Calculated properties

Task: estimate the r2SCAN+rVV10 result for the point defect Cuᵢ in Mg₃Te₄Zn [#215].
Answer: ΔV on adding one Cu atom 5.8 Å3 and ΔM_tot of the cell on adding one Cu atom 0.00 μB

Task: estimate the r2SCAN meta-GGA result for the point defect Cuᵢ in Co₃Pt₅ [#65] (remark: with one Co atom pushed out of its site).
Answer: ΔV on adding one Cu atom 12.9 Å3

Q: What does r2SCAN meta-GGA give for the point defect Cuᵢ in LaPd₂Pt₃ [#191] (remark: with one Pd atom pushed out of its site)?
A: The ΔV on adding one Cu atom is 5.6 Å3.

Task: estimate the r2SCAN meta-GGA result for the point defect Cuᵢ in CdSe₄Zn₃ [#215].
Answer: ΔV on adding one Cu atom 15.1 Å3 and ΔM_tot of the cell on adding one Cu atom 0.00 μB

Q: What does r2SCAN meta-GGA give for the point defect Cuᵢ in orthorhombic lead(II) zirconate?
A: The ΔV on adding one Cu atom is 13.0 Å3 and the ΔM_tot of the cell on adding one Cu atom is 0.00 μB.

Q: What does r2SCAN+rVV10 give for the point defect Cuᵢ in NaPrSe₂ [#166] (remark: in a cell of 12 atoms)?
A: The ΔV on adding one Cu atom is -1.0 Å3.

Q: What does r2SCAN meta-GGA give for the point defect Cuᵢ in cassiterite (tin(IV) oxide)?
A: The ΔV on adding one Cu atom is 16.0 Å3 and the ΔM_tot of the cell on adding one Cu atom is 0.00 μB.

Task: estimate the r2SCAN meta-GGA result for the point defect Cuᵢ in Co₇Ni₃ [#38] (remark: with one Co atom pushed out of its site).
Answer: ΔV on adding one Cu atom 18.6 Å3

Task: estimate the r2SCAN+rVV10 result for the point defect Cuᵢ in Cd₃Se₄TeZn₂ [#44].
Answer: ΔV on adding one Cu atom 16.4 Å3 and ΔM_tot of the cell on adding one Cu atom 0.00 μB

Q: What does r2SCAN meta-GGA give for the point defect Cuᵢ in trizirconium tetranitride [#62]?
A: The ΔV on adding one Cu atom is 8.2 Å3 and the ΔM_tot of the cell on adding one Cu atom is 0.00 μB.

Q: What does r2SCAN+rVV10 give for the point defect Cuᵢ in AsCuGeTe [#160] (remark: with one Ge atom pushed out of its site)?
A: The ΔV on adding one Cu atom is 6.0 Å3.

Q: What does r2SCAN meta-GGA give for interstitial Cu in Hf8C4N [R-3m] (remark: with one C atom pushed out of its site)?
A: The ΔV on adding one Cu atom is 14.7 Å3.